{"compound": "BN", "space_group": "P-6m2", "system": "neutral N self-interstitial, 48-atom simulation cell", "method": "rev-vdW-DF2", "largest displacement of a host atom [Å]": 0.769}
{"compound": "Th3Au4", "space_group": "R-3", "system": "neutral Au self-interstitial, 28-atom simulation cell", "method": "r2SCAN", "largest displacement of a host atom [Å]": 0.759}
{"compound": "MgCu2-type CaAl2", "system": "neutral interstitial N, 24-atom simulation cell", "method": "r2SCAN", "largest displacement of a host atom [Å]": 0.194}
{"compound": "Ba4Mg2In2Si3Ge", "space_group": "Fmm2", "system": "neutral Mg interstitial, 24-atom cell", "method": "PBEsol", "largest displacement of a host atom [Å]": 0.613}
{"compound": "ordered Na0.5Li1.5S", "space_group": "Fd-3m", "system": "neutral interstitial O, 24-atom simulation cell", "method": "r2SCAN", "largest displacement of a host atom [Å]": 0.476}
{"compound": "Cu", "space_group": "I4/mmm", "system": "neutral Cu self-interstitial, biaxially strained by -0.8% in the (001) plane, cell of 27 atoms", "method": "PBE", "largest displacement of a host atom [Å]": 0.348}
{"compound": "TaMoSe4", "space_group": "P-6m2", "system": "neutral interstitial Cu, 24-atom simulation cell", "method": "PBE+D3(BJ)", "largest displacement of a host atom [Å]": 0.217}
{"compound": "Si", "space_group": "P-1", "system": "neutral interstitial Li, 32-atom simulation cell", "method": "PBEsol", "largest displacement of a host atom [Å]": 0.077}
{"compound": "ordered W0.5Mo0.5Se0.5Te1.5", "space_group": "P3m1", "system": "neutral interstitial Cu, 24-atom simulation cell", "method": "rev-vdW-DF2", "largest displacement of a host atom [Å]": 0.127}
{"compound": "Ga2CS", "space_group": "R3m", "system": "neutral interstitial H, 28-atom simulation cell", "method": "PBEsol", "largest displacement of a host atom [Å]": 0.604}
{"compound": "ordered Sn0.5Ge0.5Sb2Te4", "space_group": "P1", "system": "neutral Sb self-interstitial, 28-atom simulation cell", "method": "PBE", "largest displacement of a host atom [Å]": 0.279}
{"compound": "IrNi3Si4", "space_group": "Pm", "system": "neutral Si antisite on the Ir site, 32-atom simulation cell", "method": "PBE", "largest displacement of a host atom [Å]": 0.108}
{"compound": "rutile-type NiF2", "system": "neutral F self-interstitial, 24-atom simulation cell", "method": "PBEsol", "largest displacement of a host atom [Å]": 0.531}
{"compound": "YbSi", "space_group": "Cmcm", "system": "neutral interstitial O, 32-atom simulation cell", "method": "r2SCAN", "largest displacement of a host atom [Å]": 0.289}
{"compound": "WC-type WN", "system": "neutral interstitial O, 36-atom simulation cell", "method": "PBEsol", "largest displacement of a host atom [Å]": 0.531}
{"compound": "ScZr2C3", "space_group": "I4/mmm", "system": "neutral interstitial B, 30-atom simulation cell", "method": "LDA", "largest displacement of a host atom [Å]": 0.299}